According to LAK on r2SCAN geometries, a Zn atom (bonded to 4 O; 2.89 Å from the defect) at an O vacancy holding two H (charge +2; as one H on metal and a hydroxyl; the missing O was bonded to 2 Ga and 1 Zn; nearest metals Ga at 1.9 Å, Ga at 1.9 Å, Ga at 2.9 Å, Zn at 3.0 Å and Zn at 3.3 Å) in amorphous Ga-Zn oxide (Ga:Zn = 1:2) (remark: such values missed their lab check; a learned potential made the glass) has a QCC C_Q for Zn-67 of 23.9 MHz.
According to r²SCAN, F transport along the Σ7 symmetric tilt grain boundary of fcc Ir (boundary plane (321), tilt axis [-111]) (remark: this method missed its lab check) has an energy change on segregation from the lowest-energy site in bulk Ir (negative if energetically favourable) of -1.66 eV.
According to RPBE//rev-vdW-DF2, CH3O on N(CH3)2/Mo(321) at a precoverage of 3.6 N(CH3)2/nm² (1.11 nm² surface supercell) (remark: the same calculation in rev-vdW-DF2 missed its lab check on clean surfaces) has an E_form (ref. CH4(g), H2O(g), H2(g)) of 0.98 eV and an adsorption energy penalty vs. the clean surface (positive = weaker binding) of 1.15 eV.
According to transition-state theory with Eckart tunneling on CCSD(T)//ωB97X-D3(BJ), the reaction of Sn(CH3)3(OH) with H2O to form Sn(CH3)2(OH)2 and CH4 in the gas phase (remark: the same calculation in ωB97M-V missed its lab check on rates; its basis overbinds saddles with such heavy atoms, so the barrier is probably too low) has a log10 rate constant (cm3 molecule-1 s-1, 100 °C, high-P limit) of -32.4, a log10 rate constant (cm3 molecule-1 s-1, 200 °C, high-P limit) of -28.5, a log10 rate constant (cm3 molecule-1 s-1, 300 °C, high-P limit) of -26.0 and a log10 rate constant (cm3 molecule-1 s-1, 400 °C, high-P limit) of -24.1.
At the HSE06 on r2SCAN geometries level, an O atom (bonded to 2 In, 1 Ga and 1 Zn; 2.79 Å from the defect) at interstitial H (charge -1; as H on metal; nearest metals Ga at 1.6 Å, In at 2.6 Å, Ga at 2.7 Å, Zn at 2.7 Å and Ga at 2.8 Å) in a-InGaZnO (In:Ga:Zn = 2:1:1) (remark: such values missed their lab check; a learned potential made the glass; usually not the lowest form at this charge) shows a ¹⁷O QCC (C_Q) of -2.12 MHz.
According to transition-state theory on HSE06-D3(BJ)//r2SCAN+rVV10, the reaction GeH3* → GeH2* + H* (decomposition of an adsorbed fragment; the group's H moves to a surface Si atom that is two bonds from its site, and its Ge atom bonds to a surface Si atom that is bonded to its site) at two neighbouring rebonded atoms at a step's foot (Si-GeH3 and Si-H) on rebonded SB step model of otherwise clean Si(001)-(2 × 1) (surface cell area 4.73 nm²) (remark: r2SCAN+rVV10 missed its lab check on barriers; a bare dimer is flat rather than buckled in some state; a spin crossing wasn't calculated; its electronic state is in doubt; the steps were kept buckled, though a level form with spins is lower in some methods) has a log10(k/s⁻¹) at 400 °C of 8.3, a log10(k/s⁻¹) at 600 °C of 9.4, a log10(k/s⁻¹) at 800 °C of 10.0 and a log10(k/s⁻¹) at 1000 °C of 10.4.
According to harmonic transition-state theory on optB88-vdW//rev-vdW-DF2, the reaction H2O* + F* → HF* + OH* on Pt(111) (remark: the same calculation in rev-vdW-DF2 missed its lab check on barriers; a lower minimum lies just before the saddle; the saddle is mainly another motion than the bond's breaking) has a log10(k_f/s⁻¹) at 200 °C, per site at unit coverages of 12.6, a log10(k_f/s⁻¹) at 300 °C, per site at unit coverages of 12.4 and a log10(k_f/s⁻¹) at 400 °C, per site at unit coverages of 12.1.
At the PBEsol on r2SCAN geometries level, the recoil ejection of HfBr from the surface of m-HfO2(-111) surface, modified from bare by replacing O with 2 Br (3.1 nm⁻²) (HfBr with its bridging ligands kicked collectively along the outward normal, 4 Hf–O + 1 Hf–Br + 1 Br–Hf bonds to the surface, Hf depth 2.50 Å below the top atom, cell area 1.31 nm², 0 K) (remark: not checked against measurements) shows an energy cost of removing a neutral HfBr group with both fragment and surface held rigid of 19.12 eV.
According to r²SCAN, an O atom (bonded to 3 In and 1 Ga; 2.40 Å from the defect) at interstitial H (charge -1; as a hydroxyl; nearest metals In at 2.5 Å, In at 2.6 Å, In at 2.7 Å, Ga at 2.8 Å and Ga at 3.1 Å) in amorphous indium gallium oxide with an atomic In:Ga ratio of 2:1 (remark: not checked against measurements; a learned potential made the glass; metals trap two of the electrons, and in HSE06 such forms are almost never as stable as charge +1; includes a lasting rearrangement of the glass; without the cell's charged background, about 0.2 eV higher per unit of positive charge; with the core hole its sign may differ) has an initial-state ΔBE(O 1s) vs. the O mean in the defect-free film of 0.49 eV and an initial-state ΔBE(O 1s) vs. the same atom without the defect of 0.37 eV.
At the harmonic transition-state theory on RPBE//rev-vdW-DF2 level, dissociation of adsorbed cyclo[CH(SiI3)CHCHCHCH] into adsorbed Cp and adsorbed SiI3 on Ni/Si-terminated NiSi(010), with axes b < a < c (remark: an adsorbate has partly split) shows a log10 of the reverse rate coefficient in s⁻¹ per surface site at 300 °C, for unit coverages of the reacting species of -2.0.
At the PBEsol on HSE06 geometries level, a molybdenum interstitial (Mo_i) in gallium nitride (+1 charge state, S = 1/2, near-C3v symmetry) shows a combined contribution of all gallium atoms to the net spin magnetisation of 0.07 electrons, a combined contribution of all molybdenum atoms to the net spin magnetisation of 0.72 electrons and a combined contribution of all nitrogen atoms to the net spin magnetisation of 0.21 electrons.
According to r2SCAN ΔSCF on r2SCAN+rVV10 geometries, a C atom (in C3H10AlN2O; bonded to 3 H and C; one of 2 alike) of the adsorbed product of the step N-AlMe(OiPr)* + N2H4 → N-Al(OiPr)(NHNH2)* + CH4 (earlier: AlMe2(OiPr) monomer binds at N-H and loses Me as CH4) on (NH2 + H)/AlN(10-10) (one Al-NH2 bond per top Al, one N-H bond per top N) (surface coverage 1.08 nm⁻²) (remark: not checked against measurements; the product may have lower forms) has a ΔE_B(C 1s) vs. C bonded to 3 H and C in AlMe2(OiPr)(g) of -0.97 eV, an initial-state part of the C 1s shift (relative to C bonded to 3 H and C in gaseous AlMe2(OiPr)) of 0.13 eV and a final-state part of the C 1s core-level shift relative to C bonded to 3 H and C in gas-phase AlMe2(OiPr) of -1.10 eV.
At the r2SCAN+rVV10 level, a surface O atom (bonded to Si, and to Mo of the adsorbate; accepting an H bond from O; 1.0 Å below the adsorbate-free surface's top heavy atom) beside the adsorbed product of the step O-H* + (O)2MoCl3* → (O)3MoCl2* + HCl (earlier: MoCl5 binds at O-H and loses Cl as HCl, then the grafted group loses Cl as HCl to another O-H) on amorphous SiO2 with 4.1 OH per nm² (coverage 0.69 per nm²) (remark: one small patch, and a learned potential made the glass; the surface is metastable, as it has a lower form; the product may have lower forms) shows a d_O-Si of 1.62 Å, an oxygen–molybdenum bond distance to the adsorbate of 2.07 Å and a length of the hydrogen bond accepted from oxygen, measured between H and the acceptor of 2.00 Å.
According to r²SCAN, GaP (F-43m) with O on 3.12% of the P sites (7.7×10²⁰ cm⁻³) (periodic array of neutral dopants, at the undoped r2SCAN lattice, no spin-orbit coupling) (remark: not checked against measurements) has an Ω_cell × rms electron–dopant matrix element M_kk′ for k and k′ 1.15 Å⁻¹ apart at 0.03 eV from the band edge of 28 eV Å³.
According to r²SCAN, Ru dopant at the coincident-lattice interphase boundary between Ir(111) and body-centred cubic Ta(110) (1 solute per 0.77 nm², 6:5 surface unit cell match, twist angle 19.5°, Ta strain 0.8% and -1.3%) (remark: not checked against measurements; an idealized interface, with no sites tried inside the Ta; the conductor would break within itself first) has an E(solute on Ta fracture surface) − E(substitutional solute in bulk Ir) of -0.09 eV.
At the r2SCAN+rVV10 level, the reaction Si-Si + H2S → Si-SH + H-Si of one molecule with one Si-Si bond in amorphous SiC:H dielectric whose H atomic fraction is 42% (represented by Si40C44H60) (single representative site, bond length 2.39 Å, nearest neighbors 1 H, 2 C and 1 Si for the attacked Si and 2 C and 2 Si for the leaving Si, whose other bonds lie at 95°, 115° and 130° to the breaking bond) (remark: the glass is a bond-switching model; other bonds change too) shows a ZPE correction to the barrier measured from the separated reactants (free gas and empty glass) of 0.00 eV.
At the TASK level, an As vacancy near the interface of pseudomorphic In0.5Ga0.5As on InP(001) (3.7 Å into In0.5Ga0.5As from interface 1, local environment 2 Ga + 2 In) (remark: one site in one model; not converged with the cell's size; the same calculation in HSE06 missed its lab check) shows an effective electron correlation energy, U_eff, of the defect in charge state 0 of -0.03 eV and an effective electron correlation energy, U_eff, of the defect in charge state -1 of 0.47 eV.
At the r²SCAN level, interstitial hydrogen near the interface between SiO2 and Si(111) (distance to interface 1 = 2.0 Å, in a-SiO2, CN(O) = 1 at q = +1, CN(Si) = 1 at q = -1) (remark: one site in one model; its rebonding leaves an atom further out short of a bond; the defect moves or rebonds away from this site; its depth differs with its charge; the same calculation in HSE06 missed its lab check) shows a Fermi energy relative to the Si VBM at which charge states 0 and -1 are equally stable of 0.75 eV.
At the RPBE on r2SCAN+rVV10 geometries level, the short-circuited Mo(110)/Pca2_1-Hf0.5Zr0.5O2(001)/Mo(110) heterostructure (8 cation planes thick, ordered alloy, bcc Mo strained to fit the film, abrupt single-domain model, polarization counted from cubic fluorite, with Nb in place of all the outermost cations and 1/2 O added for each outermost cation at its top interface, polarized toward the top interface) (remark: not checked against measurements) shows a ΔΦ_Bn (top interface, vs. stoichiometric interface) of 0.25 eV.
At the r²SCAN level, an O atom (bonded to 3 Ga; 3.92 Å from the defect) at interstitial H (charge +1; as a hydroxyl; nearest metals Ga at 2.3 Å, Ga at 2.3 Å, Ga at 2.5 Å, Ga at 3.3 Å and Ga at 3.3 Å) in amorphous Ga-Zn oxide (Ga:Zn = 5:1) (remark: such values missed their lab check; a learned potential made the glass) shows a ¹⁷O QCC (C_Q) of 4.52 MHz and an electric-field-gradient (EFG) asymmetry η of 0.18.
According to r2SCAN+rVV10, the reaction O-H* + InCp → O-In* + CpH (first ligand exchange) on a-InGaZnO4 (6.9 OH/nm²) (1.16 nm² surface cell) (remark: one patch of a glass that a learned potential made) has a saddle-point distance R(H···C) of the bond formed in the reaction of 1.37 Å, a saddle-point distance R(In···O) of the bond formed in the reaction of 2.37 Å, a TS bond length of the scissile O-H bond of 1.29 Å, a In-C distance at the transition state (a bond that the reaction breaks, shortest of 5) of 2.76 Å, a In-C distance at the transition state (a bond that the reaction breaks, longest of 5) of 3.61 Å and a lower bound on the magnitude of the TS imaginary frequency of 1051 1/cm.
According to PBEsol, hafnium nitride (#225) (under uniaxial tension along [111], all other stress components relaxed) has a σ_true at 1% tensile strain of 3.32 GPa, a σ_true at 2.5% tensile strain of 8.17 GPa, a σ_true at 5% tensile strain of 15.8 GPa, a σ_true at 7.5% tensile strain of 23.5 GPa, a σ_true at 10% tensile strain of 31.3 GPa and a σ_true at 12.5% tensile strain of 39.1 GPa.
At the LC-ωPBE-D3(BJ)/SMD//B3LYP-D4 level, the aqueous conversion of SiF3(NHSiF3) and H3PO4 into SiF3(NH2) and SiF3(OP(O)(OH)2) (pure water as a continuum only, non-dissociated solutes at 1 mol/L) (remark: checked against only a few measurements) shows a reaction free energy at 25 °C of -27.1 kJ mol⁻¹.
At the r²SCAN level, an In atom (bonded to 6 O; 3.40 Å from the defect) at interstitial H (charge -1; as a hydroxyl; nearest metals Zn at 2.3 Å, In at 2.6 Å, In at 2.6 Å, Zn at 2.9 Å and In at 3.0 Å) in amorphous In-Ga-Zn oxide (In:Ga:Zn = 4:1:1) (remark: not checked against measurements; a learned potential made the glass; it may ionize in a larger cell; metals trap two of the electrons, and in HSE06 such forms are almost never as stable as charge +1; without the cell's charged background, about 0.2 eV higher per unit of positive charge; with the core hole its sign may differ) shows an initial-state ΔBE(In 1s) vs. the In mean in the defect-free film of 0.57 eV and an initial-state ΔBE(In 1s) vs. the same atom without the defect of 0.01 eV.